Calculations on CsY(CO3)2 in R-3m with HSE06 hybrid DFT yield a calculated band gap of 5.8 eV.